Simulation summary

formula & system & theory & result \\
\hline
first intermediate in the aqueous cleavage of the Ge-Ge bond of Ge(GeH3)(OH)2-GeH3 (a cluster model of germanium) by water (helped by F⁻) & 3 further explicit waters, etchant at 1 mol/L, direct path with no adduct; at this point: with the bond broken and a new group on the center & B3LYP-D4/C-PCM & internuclear distance of the scissile Ge–Ge bond to the leaving group 4.149 Å \\
intermediate in the aqueous oxidation of the Ge-Ge bond of GeH2(OH)-GeH3 (a cluster model of germanium) by peracetic acid & 3 further explicit waters, etchant at 1 mol/L, multistep oxidation; at this point: adduct & B3LYP-D4/C-PCM & internuclear distance of the scissile Ge–Ge bond to the leaving group 2.437 Å \\
the second transition state in the aqueous cleavage of the Ge-Ge bond of GeH2(GeH3)-GeH3 (a cluster model of germanium) by water (helped by NH3) & 3 further explicit waters, etchant at 1 mol/L, direct path with no adduct; at this point: H transfer & B3LYP-D4/C-PCM & internuclear distance of the scissile Ge–Ge bond to the leaving group 4.177 Å; magnitude of the imaginary vibrational frequency 1331 cm⁻¹ \\
the second intermediate in the aqueous cleavage of the Ge-Ge bond of Ge(GeH3)(SiH3)(OH)-GeH3 (a cluster model of SiGe) by OH⁻ & 3 further explicit waters, etchant at 1 mol/L, associative path; at this point: with the bond broken and a new group on the center & B3LYP-D4/C-PCM & internuclear distance of the scissile Ge–Ge bond to the leaving group 4.207 Å \\
first transition state in the aqueous cleavage of the Ge-Ge bond of GeH(SiH3)2-GeH3 (a cluster model of SiGe) by HF2⁻ & 3 further explicit waters, etchant at 1 mol/L, direct path with no adduct; at this point: Ge-F forms and Ge-Ge breaks & B3LYP-D4/C-PCM & internuclear distance of the scissile Ge–Ge bond to the leaving group 3.794 Å; magnitude of the imaginary vibrational frequency 49 cm⁻¹; Ge···F distance for the bond being formed 1.863 Å; attack angle relative to the bond to the leaving group 144 deg \\
second intermediate in the aqueous oxidation of the Ge-Ge bond of GeF3-GeH3 (a cluster model of germanium) by H2O2 & 3 further explicit waters, etchant at 1 mol/L, multistep oxidation; at this point: with the bond broken and nothing in its place & B3LYP-D4/C-PCM & internuclear distance of the scissile Ge–Ge bond to the leaving group 5.210 Å \\
sixth transition state in the aqueous oxidation of the Ge-Ge bond of GeF3-GeH3 (a cluster model of germanium) by HO2⁻ & 3 further explicit waters, etchant at 1 mol/L, multistep oxidation; at this point: Ge-O forms, Ge-Ge breaks and Ge-O breaks & B3LYP-D4/C-PCM & internuclear distance of the scissile Ge–Ge bond to the leaving group 2.558 Å; magnitude of the imaginary vibrational frequency 79 cm⁻¹ \\
the fourth transition state in the aqueous cleavage of the Ge-Ge bond of Ge(GeH3)F2-GeH3 (a cluster model of germanium) by F⁻ & 3 further explicit waters, etchant at 1 mol/L, associative path; at this point: H transfer & B3LYP-D4/C-PCM & internuclear distance of the scissile Ge–Ge bond to the leaving group 4.264 Å; magnitude of the imaginary vibrational frequency 1244 cm⁻¹ \\
first intermediate in the aqueous cleavage of the Ge-Ge bond of Ge(GeH3)(OH)2-GeH3 (a cluster model of germanium) by water (helped by NH3) & 3 further explicit waters, etchant at 1 mol/L, associative path; at this point: adduct & B3LYP-D4/C-PCM & internuclear distance of the scissile Ge–Ge bond to the leaving group 2.448 Å \\
second transition state in the aqueous cleavage of the Ge-Ge bond of Ge(GeH3)(SiH3)(OH)-GeH3 (a cluster model of SiGe) by HF2⁻ & 3 further explicit waters, etchant at 1 mol/L, direct path with no adduct; at this point: Ge-F forms and 3 H transfers & B3LYP-D4/C-PCM & internuclear distance of the scissile Ge–Ge bond to the leaving group 4.499 Å; magnitude of the imaginary vibrational frequency 580 cm⁻¹; Ge···F distance for the bond being formed 2.279 Å; attack angle relative to the bond to the leaving group 94 deg \\
third transition state in the aqueous cleavage of the Ge-Ge bond of GeH2(OH)-GeH3 (a cluster model of germanium) by OH⁻ & 3 further explicit waters, etchant at 1 mol/L, associative path; at this point: H transfer & B3LYP-D4/C-PCM & internuclear distance of the scissile Ge–Ge bond to the leaving group 4.176 Å; magnitude of the imaginary vibrational frequency 1338 cm⁻¹ \\
intermediate in the aqueous cleavage of the Ge-Ge bond of Ge(GeH3)(SiH3)(OH)-GeH3 (a cluster model of SiGe) by F⁻ & 3 further explicit waters, etchant at 1 mol/L, direct path with no adduct; at this point: with the bond broken and a new group on the center & B3LYP-D4/C-PCM & internuclear distance of the scissile Ge–Ge bond to the leaving group 3.853 Å; Ge–F distance to the incoming group 1.836 Å; ∠(new bond, bond to LG) 159 deg \\
second transition state in the aqueous cleavage of the Ge-Ge bond of GeH2(OH)-GeH3 (a cluster model of germanium) by F⁻ & 3 further explicit waters, etchant at 1 mol/L, associative path; at this point: Ge-Ge breaks & B3LYP-D4/C-PCM & internuclear distance of the scissile Ge–Ge bond to the leaving group 3.861 Å; magnitude of the imaginary vibrational frequency 58 cm⁻¹ \\
first intermediate in the aqueous cleavage of the Ge-Ge bond of Ge(SiH3)2(OH)-GeH3 (a cluster model of SiGe) by OH⁻ & 3 further explicit waters, etchant at 1 mol/L, associative path; at this point: adduct & B3LYP-D4/C-PCM & internuclear distance of the scissile Ge–Ge bond to the leaving group 2.440 Å \\
the fourth transition state in the aqueous cleavage of the Ge-Ge bond of GeH(OH)2-GeH3 (a cluster model of germanium) by F⁻ & 3 further explicit waters, etchant at 1 mol/L, associative path; at this point: H transfer & B3LYP-D4/C-PCM & internuclear distance of the scissile Ge–Ge bond to the leaving group 4.327 Å; magnitude of the imaginary vibrational frequency 1309 cm⁻¹ \\
transition state in the aqueous cleavage of the Ge-Ge bond of GeH2(GeH3)-GeH3 (a cluster model of germanium) by acid hydrolysis with H3O⁺ & 3 further explicit waters, etchant at 1 mol/L, direct path with no adduct; at this point: Ge-O forms, Ge-Ge breaks and 2 H transfers & B3LYP-D4/C-PCM & internuclear distance of the scissile Ge–Ge bond to the leaving group 3.009 Å; magnitude of the imaginary vibrational frequency 1337 cm⁻¹; Ge···O distance for the bond being formed 2.100 Å; attack angle relative to the bond to the leaving group 169 deg \\